Calculated properties

one-shot HSE06 on r2SCAN+rVV10 orbitals and geometries gives an unsupported 8-cation-layer ZrO<sub>2</sub> (112) slab cleaved from the tetragonal P42/nmc phase (indices for (a, b, c) = (3.6, 3.6, 5.2) Å, substitutional NH on O sites, 1 per 37 Å² on each side) (remark: not checked against measurements; it may have no barrier to the lower form; sensitive to the arrangement of H; only metastable; the k-mesh can miss a band edge) an ionisation energy (mean of both faces) of 6.20 eV, an electron affinity (mean of both faces) of 1.88 eV and a computed band gap (counting any surface states) of 4.32 eV.